[PBEsol ΔSCF on r2SCAN geometries] C (Fd-3m), B on C's site next to S on C's site, charge +1, atom: S with 3 C at 1.70 Å and 1 B at 1.72 Å, part of the defect (remark: such values missed their lab check, which had only other elements; one k-point can split like atoms by about 0.3 eV): S 2p XPS chemical shift vs. S on the C site (q = +2) = -1.78 eV
[HSE06 ΔSCF on r2SCAN geometries] zinc-blende ZnS (F-43m), vacancy of S next to a vacancy of S, charge +2, atom: S with 4 Zn at 2.26 to 2.42 Å, 3.8 Å from the defect (remark: such values missed their lab check, which had only other elements): binding-energy shift of the S 2p photoemission peak from its position in the defect-free material = 1.08 eV